Calculated properties

ordered W₀.₅Mo₀.₅O₃ (space group #7) by HSE06 -> calculated energy band gap 3.07 eV
LaNb₁₁WO₂₉ (space group #8) by r2SCAN -> calculated energy band gap 0.00 eV
MnZnP₇ (space group #1) by HSE06 -> calculated energy band gap 1.87 eV
CdAl₂GeN₄ (space group #31) by r2SCAN+rVV10 -> calculated energy band gap 2.58 eV
CaPb5 (space group P4/mmm) by r2SCAN -> calculated energy band gap 0.00 eV
LaAg₄Cd₈ (space group #140) by PBEsol -> calculated energy band gap 0.00 eV
Mg₃BN₃ (space group #123) by HSE06 -> calculated energy band gap 1.26 eV
BaHg₂As₂ (space group #141) by G0W0 with spin-orbit coupling -> calculated energy band gap 1.32 eV
Cu₄B₉Se₉ (space group #2) by HSE06 -> calculated energy band gap 2.30 eV
TlYO3 (space group P63cm) by G0W0 with spin-orbit coupling -> calculated energy band gap 2.47 eV
LaAgTi₂O₆ (space group #155) by HSE06 -> calculated energy band gap 2.96 eV
Na₂Hf₃O₆(O₂) (space group #12) by HSE06 -> calculated energy band gap 4.21 eV